{"compound": "the Σ11 (554)/(-1-18)[1-10] asymmetric tilt grain boundary in fcc Cu", "method": "RPBE", "remark": "not checked against measurements; may depend on the cell's size", "work of separation into two free surfaces [J/m²]": 1.98}
{"compound": "Σ9 (111)/(-1-15)[1-10] asymmetric tilt grain boundary in rock-salt TiN", "method": "DFT (PBEsol)", "remark": "not checked against measurements; a lower structure may exist", "work of separation into two free surfaces [J/m²]": 2.90}
{"compound": "asymmetric Σ3 (221̄)/(001) tilt boundary about [11̄0] in face-centred cubic iridium", "method": "r2SCAN meta-GGA", "remark": "not checked against measurements", "work of separation into two free surfaces [J/m²]": 4.62}
{"compound": "Σ9 (111)/(-1-15)[1-10] asymmetric tilt grain boundary in bcc W", "method": "r2SCAN meta-GGA", "remark": "not checked against measurements", "work of separation into two free surfaces [J/m²]": 5.07}
{"compound": "the (-201) twin boundary in monoclinic ZrO2", "method": "DFT (PBEsol)", "remark": "not checked against measurements", "work of separation into two free surfaces [J/m²]": 1.70}
{"compound": "the Σ3 (441)/(225)[1-10] asymmetric tilt grain boundary in fcc Rh", "method": "r2SCAN meta-GGA", "remark": "not checked against measurements", "work of separation into two free surfaces [J/m²]": 4.54}
{"compound": "the (33-61) twin boundary in WC-type MoP", "method": "RPBE", "remark": "not checked against measurements", "work of separation into two free surfaces [J/m²]": 2.60}
{"compound": "bcc Mo(110)/F (7.1 atoms/nm²)/bcc Mo(110) interface", "system": "from bottom to top, no twist between close-packed directions", "method": "RPBE", "remark": "the same calculation in r2SCAN missed its lab check; an idealized interface", "work of separation along the weakest cleavage plane [J/m²]": 1.62}
{"compound": "Σ27 (552)[1-10] symmetric tilt grain boundary in CsCl-type IrAl", "method": "RPBE", "remark": "not checked against measurements; a lower structure may exist; may depend on the cell's size", "work of separation into two free surfaces [J/m²]": 2.65}
{"compound": "interlayer of fluorine (7 atoms/nm²) sandwiched between two (0001) surfaces of C40-type VSi₂", "system": "from bottom to top, no twist between close-packed directions", "method": "RPBE", "remark": "the same calculation in r2SCAN missed its lab check; an idealized interface; a lower structure may exist", "work of separation along the weakest cleavage plane [J/m²]": 0.89}
{"compound": "(314̄1) twin boundary in hcp Zr", "method": "RPBE", "remark": "not checked against measurements; a lower structure may exist; may depend on the cell's size; the boundary is a wide layer", "work of separation into two free surfaces [J/m²]": 2.63}
{"compound": "CsCl-type RuAl(110)–C–CsCl-type RuAl(110) junction with 3.2 C atoms per nm²", "system": "from bottom to top, no twist between close-packed directions", "method": "DFT (PBEsol)", "remark": "the same calculation in r2SCAN missed its lab check; an idealized interface; a lower structure may exist", "work of separation along the weakest cleavage plane [J/m²]": 4.53}